pristine (010) facet of Pnma NiSi (smallest lattice constant b), Si atom (bonded to 2 H, and to 2 Ni and Si of the surface) of intact adsorbed SiH2, at a coverage of 0.89/nm²
functional: PBEsol ΔSCF on r²SCAN+rVV10 geometries
remark: its lab check passed, but had no case like this; the thin slab distorts; the surface is metastable, as it has a lower form; at best metastable, as a reacted form is lower; a bond of the surface opens
binding energy of the Si 2p3/2 photoemission line (zero at the Fermi level, calibrated using one measured line): 99.43 eV
binding energy offset of the silicon 2p3/2 photoemission peak from the substrate's own peak: -0.34 eV

the gas-phase oxidative addition WCp2 + SiH2Cl2 → W(SiH2Cl)Cp2Cl
functional: ωB97X-D3(BJ)
Hirshfeld (stockholder) charge of tungsten in the product: 0.22 e

diffusion of the pair of substitutional C and a vacancy on Si sites in bulk fluorite NiSi2
functional: r2SCAN meta-GGA
remark: not checked against measurements; the defect's lowest form includes an antisite, and might come apart
migration energy barrier: 1.43 eV

bulk BP (F-43m) in which Mg substitutes for 6.25% of the B (N_Mg = 2.7×10²¹ cm⁻³), periodic neutral impurities, r2SCAN lattice of the undoped host, spin-orbit coupling neglected
functional: TASK on r²SCAN geometries
remark: not checked against measurements; the band is ill-defined at some k-points; the mass is rough, as the band is strongly mixed
relative band velocity at EF (doped/undoped, with the dopant-array band-folding correction): 0.86

alpha-quartz GeO₂, defect pair of P substituting for Ge and Al substituting for Ge (P_Ge–Al_Ge), charge +1, spin 1/2, about C1 symmetry, nucleus: Ge with 4 O at 1.72 to 1.83 Å, 1.83 Å from the atom with the most spin
functional: DD-PBE0 on HSE06 geometries
remark: HSE06, which gave the structure, may spread the hole too far; the isotropic part lacks core polarization
a_iso(⁷³Ge): 13.7 MHz
⁷³Ge dipolar hyperfine constant T (A∥ = a_iso + 2T): 0.44 MHz

a free-standing (110) film of 6 cation layers cut from tetragonal (P42/nmc) ZrO2, indexed on a 3.6 × 3.6 × 5.2 Å cell, with 1 × (O replaced by 2 F) on each face per 26 Å² cell
functional: HSE06 on r²SCAN+rVV10 geometries
remark: not checked against measurements; the bare film is only metastable; it may have no barrier to the lower form; only metastable
reaction energy relative to the bare film per O replaced by 2 F, consuming HF and releasing H₂O (negative if favorable): -2.503 eV
change in ionization potential relative to the bare film (from the bulk VBM, averaged over both surfaces): 0.45 eV

loss of one H atom from adsorbed HCOOH to the Mo(321) surface, leaving HCOO* and H*, at a bromine precoverage of 6.3 atoms per nm², periodic surface cell of 1.11 square nanometres
functional: RPBE//rev-vdW-DF2
remark: not checked against measurements
ΔE_rxn (species adsorbed separately): -1.24 eV

Br/4H-SiC(112̄0) at 1.9 Br per nm², starting from the bare surface, in-plane supercell area: 1.07 nm2
functional: r²SCAN+rVV10
remark: from a provisional projection
initial mean ICOHP of intact Si–C backbonds, surface Si later bonded to 1 added Br: -8.46 eV
⟨ICOHP⟩ of intact Si–C backbonds, after modification, surface Si with 1 added Br: -7.21 eV

amorphous HfO₂ with a surface fluorine density of 6.7 nm⁻², surface Hf atom (bonded to 3 O and 3 F, and to Cl of the adsorbate; 2.7 Å below the adsorbate-free surface's top heavy atom) beside intact adsorbed TaCl5, at a coverage of 0.84/nm²
functional: PBEsol ΔSCF on r²SCAN+rVV10 geometries
remark: its lab check passed, but had no case like this; one small patch, and a learned potential made the glass; the surface is metastable, as it has a lower form; its calibration, in a metal, may not carry over; less sure for a transition metal in a compound
Hf 4f7/2 BE (vs. E_vac of the adsorbate-free surface, one-point calibration to experiment): 22.22 eV

Si₃N₄/Al₀.₂₅Ga₀.₇₅N structure with polar interfaces, N atom (bonded to 4 Ga at 1.93 to 1.97 Å; 2.3 Å from the defect's centre; 3.8 Å into the Al0.25Ga0.75N from the interface at the metal face (0001) of Al0.25Ga0.75N) at interstitial H (charge -1; 5.1 Å into the Al0.25Ga0.75N from the interface at the metal face (0001) of Al0.25Ga0.75N) in a stack
functional: r²SCAN ΔSCF on HSE06 geometries
remark: atoms' shifts narrowly missed their lab check; one small model of the interface
N 1s core-level shift relative to the same atom in the defect-free structure: -0.57 eV

P21/c Hf₀.₅Zr₀.₅O₂ with 3.12% of the cations replaced by Zn and 3.12% by W, unstressed, disorder represented by a single Hf₁₅Zr₁₅ZnWO₆₄ quasirandom cell
functional: HSE06 hybrid DFT
remark: not checked against measurements
average ion-clamped dielectric constant ε∞: 4.44

yttrium substituted on the hafnium site at the 180° domain wall on (010) in ferroelectric Pca2_1 HfO₂, with the tetragonal pattern reversed and the polar layers in register, which is locally Pbca, at -2% biaxial strain across the polar axis, charge -1, defect at (0, 0, 0) of the non-polar parent's cell, one defect per 52 Å² of wall, wall moving with oxygen crossing the cation plane
functional: LDA on r²SCAN+rVV10 geometries
remark: not checked against measurements; uncorrected for its images' field, which can attract the wall
energy barrier for the domain wall to step through the defect in the easier direction: 0.819 eV
Ea for the wall step through the defect, harder direction: 0.884 eV
overall migration barrier of the domain wall past the defect in the easier direction: 0.879 eV
highest overall energy barrier for domain-wall motion past the defect in the harder direction: 0.912 eV

AlN(10-10), with one OH on each top Al and one H on each top N, C atom (bonded to 3 H and N; one of 8 alike) of intact adsorbed Hf(NMe2)4, coverage 1.08 per nm²
functional: HSE06 ΔSCF on r²SCAN+rVV10 geometries
remark: not checked against measurements; the surface is metastable, as it has a lower form; at best metastable, as a reacted form is lower
C 1s CLS referenced to C bonded to 3 H and N in free Hf(NMe2)4, average of 8 like atoms: -0.96 eV

H monomer on bare InP(110)
functional: transition-state theory on PBEsol with r²SCAN+rVV10's prefactor
remark: the same calculation in r2SCAN+rVV10 missed its lab check on barriers
rate constant k_hop(25 °C) per path, second easiest direction: 1.8e-07 s⁻¹
rate constant k_hop(100 °C) per path, second easiest direction: 0.0019 s⁻¹
rate constant k_hop(250 °C) per path, second easiest direction: 78 s⁻¹
rate constant k_hop(400 °C) per path, second easiest direction: 30000 s⁻¹

bare Ta(110) surface, band of the bend of CH bonded to two C and two Ta (mixed with the bend of CH bonded to two C and Ta; C-C stretch of CH bonded to two C and Ta; the 4th highest in wavenumber of 9 such; 2 modes per cell) at the reacting site after the step RuCp2 → Ru(C5H5)* + C5H5*, slab model with a cell area of 1.2 nm²
functional: r²SCAN+rVV10
remark: such values missed their lab check in r2SCAN+rVV10; the product may have lower forms
intensity-weighted ⟨ν̃_harm⟩: 1017 cm^-1

Zn2SnO4 (P4122) with Sb on 6.25% of the Sn sites (7.7×10²⁰ cm⁻³), periodic array of neutral dopants, at the undoped r2SCAN lattice, no spin-orbit coupling
functional: r2SCAN meta-GGA
remark: not checked against measurements
dopant scattering strength for electrons 1.11 eV from the band edge at scattering vector 0.63 Å⁻¹, as rms matrix element times cell volume: 82 eV Å³

C interstitial near the 4H-SiC(112̄0)/nitrided SiO₂ interface, 0.9 Å from interface 2 inside 4H-SiC, 1 C + 2 Si bonds in charge state +2, 4 Si bonds in charge state -2
functional: HSE06 hybrid DFT
remark: one site in one model; the defect moves or rebonds away from this site; not converged with the cell's size; this method missed its lab check
(0/-2) charge transition level above the VBM of 4H-SiC: 2.24 eV
ε(0/-2) relative to the conduction band minimum of 4H-SiC, measured downward: 0.90 eV
(0/-2) charge transition level above the a-SiO₂ VBM: 4.83 eV
depth of the (0/-2) defect level below the conduction band edge of amorphous SiO₂: 2.64 eV

loss of one H atom from adsorbed IrH(CO)₄ to the Ir(111) surface, leaving Ir(CO)₄* and H*, at an oxygen precoverage of 7.8 atoms per nm², periodic surface cell of 1.03 square nanometres
functional: r²SCAN+rVV10//rev-vdW-DF2
remark: the same calculation in rev-vdW-DF2 missed its lab check on clean surfaces' barriers; the layer rearranges into a higher form than its reference, and a lower one may exist
apparent activation energy relative to the gas-phase reactant: -1.66 eV

amorphous ternary oxide containing indium and zinc in a mole ratio of 1 to 2, O atom (bonded to 1 In and 3 Zn; 3.86 Å from the defect) at interstitial H (charge -1; as a hydroxyl; nearest metals Zn at 2.2 Å, Zn at 2.2 Å, Zn at 2.6 Å, In at 2.7 Å and In at 2.9 Å)
functional: r2SCAN meta-GGA
remark: such values missed their lab check; a learned potential made the glass; it may ionize in a larger cell; metals trap two of the electrons, and in HSE06 such forms are almost never as stable as charge +1
oxygen-17 quadrupolar coupling C_Q: -1.28 MHz
quadrupolar asymmetry parameter ηQ: 0.41

HfZrO₄ in Pc, #7, Cr substituting for Hf (Cr_Hf), total magnetic moment 3 μB for q = -1 and 4 μB for q = -2
functional: DD-r²SCAN
remark: the host also self-traps holes; such values missed their lab check
vertical PL energy, valence band hole captured by the defect at q = -2: 3.14 eV
vertical optical ionization energy, hole to the valence band, initial charge state -1: 6.08 eV

a single W adatom on Cu(100) with Ta in a quarter of its top layer
functional: r²SCAN+rVV10
remark: a lower site may have been missed; probably depends on the cell's size; the added element's arrangement is assumed
d_min(adatom–Ta) at the saddle point of the lowest-energy hopping path: 2.34 Å
saddle-point height over the outermost atom of the clean surface, lowest-energy hopping path: 1.26 Å
Bader charge at the saddle point for the most favorable hop: 0.05 e
absolute Hirshfeld spin moment of the adatom at the saddle point of the easiest hop: 0.00 μB

m-phase HfO₂(001) on an amorphous SiO₂ layer, O atom (bonded to 1 Si at 1.62 Å and 2 Hf at 2.08 to 2.52 Å; 2.8 Å from the defect's centre; 0.2 Å into the monoclinic HfO2 from the interface) at an O vacancy (charge -1; spin moment 1 μB; 0.6 Å into the amorphous SiO2 from the interface) in a stack
functional: PBEsol ΔSCF on HSE06 geometries
remark: atoms' shifts narrowly missed their lab check; one small model of the interface
ΔEB^initial(O 1s) vs. the same atom without the defect: -0.36 eV
final-state (screening) contribution to the O 1s binding energy shift relative to the same atom in the defect-free structure: -0.07 eV

zinc-blende GaAs, N interstitial (Nᵢ), N↑ − N↓ equivalent to 0 μB at q = +1 and 1 μB at q = 0, higher-lying local minimum at q = +1
functional: HSE06 hybrid DFT
remark: such energies were too low in their lab check
classical (Franck-Condon) emission energy for radiative electron capture at charge +1: 1.23 eV
vertical optical ionization energy, hole to the valence band, initial charge state +1: 0.12 eV

water-induced Si–O bond scission in aqueous SiF₃-OSi(OH)₃ (a molecular model of SiO₂), extra explicit H2O: 6, medium: pure water, mechanism: associative
functional: r²SCAN-D4/SMD//B3LYP-D4
remark: this method missed its lab check
relative free energy of the product complex (PC) at 25 °C, with the sum of the isolated reactants set to zero: -8.2 kJ/mol